## Mg2Ag5Sn in Pbam, no. 55, (041) facet
r2SCAN meta-GGA results
WF: 4.25 eV

## CuHg2Te3 in Imm2, no. 44, (100) facet
r2SCAN+rVV10 results
WF: 5.31 eV

## Nb6OsPd in Pm-3, no. 200, (210) facet
r2SCAN meta-GGA results
WF: 4.09 eV

## RhPt3 in I4/mmm, no. 139, (112) facet
r2SCAN meta-GGA results
WF: 5.52 eV

## Zr5O2N5 in C2/m, no. 12, (101) facet
r2SCAN meta-GGA results
WF: 3.71 eV

## platinum monoboride in R-3m, no. 166, (10-17) facet
r2SCAN meta-GGA results
WF: 4.22 eV

## TiIrSi in Pnma, (112) surface
r2SCAN meta-GGA results
WF: 4.61 eV

## A15 Mo3Os, (321) facet
r2SCAN+rVV10 results
WF: 4.40 eV

## TiSnS2 in R-3m, no. 166, (01-12) facet
r2SCAN meta-GGA results
WF: 4.57 eV

## TaMn2 Laves phase, (10-10) facet
r2SCAN meta-GGA results
WF: 4.19 eV

## Rh3BiH in Pm-3m, (110) surface
r2SCAN meta-GGA results
WF: 4.55 eV

## Sr8Fe3N8 in C2/m, (201) surface
r2SCAN meta-GGA results
WF: 2.11 eV

## Fe3CuN in Pm-3m, no. 221, (111) facet
r2SCAN meta-GGA results
WF: 5.20 eV

## MgTi4Co5 in P4/mmm, no. 123, (105) facet
r2SCAN meta-GGA results
WF: 4.26 eV

## Nb2Fe3Al in P63/mmc, no. 194, (10-12) facet
r2SCAN meta-GGA results
WF: 3.91 eV

## Li4CuAgGe2 in I-42d, (110) surface
r2SCAN+rVV10 results
WF: 4.05 eV

## Fe8Ga in R-3, no. 148, (3-1-21) facet
r2SCAN meta-GGA results
WF: 4.00 eV

## Y4N3 in R-3m, no. 166, (01-15) facet
r2SCAN+D4 results
WF: 2.68 eV

## Ti2Ge3Si in Pmma, (112) surface
DFT (PBEsol) results
WF: 4.38 eV

## La4AgTe3 in P2/c, no. 13, (10-1) facet
r2SCAN meta-GGA results
WF: 2.87 eV

## Sc2OsPt in Fm-3m, no. 225, (111) facet
r2SCAN meta-GGA results
WF: 3.70 eV

## Rh2TaGa in I4/mmm, (110) surface
r2SCAN meta-GGA results
WF: 4.32 eV

## W3B in Cmcm, no. 63, (011) facet
r2SCAN meta-GGA results
WF: 4.72 eV

## Ni2Pt3 in P-1, no. 2, (012) facet
r2SCAN meta-GGA results
WF: 5.00 eV

## La2O in R-3m, no. 166, (0001) facet
r2SCAN meta-GGA results
WF: 3.36 eV

## EuZn2Sn2 in P4/nmm, no. 129, (112) facet
r2SCAN+rVV10 results
WF: 4.12 eV

## alpha-zirconium in P63/mmc, no. 194, (0001) facet
r2SCAN meta-GGA results
WF: 4.24 eV
experiment: Zr (P63/mmc): work function 4.21 eV (polycrystal, thermionic)

## La2RhAu in P21/m, (001) surface
r2SCAN meta-GGA results
WF: 2.30 eV

## Rh2P in Fm-3m, (110) surface
r2SCAN meta-GGA results
WF: 4.80 eV

## Ta4VGe3 in I4/mcm, no. 140, (111) facet
r2SCAN meta-GGA results
WF: 4.32 eV

## TiGe in Pnma, no. 62, (211) facet
r2SCAN+rVV10 results
WF: 4.17 eV

## Ag2Te2Se in R-3m, no. 166, (110) facet
r2SCAN+rVV10 results
WF: 5.30 eV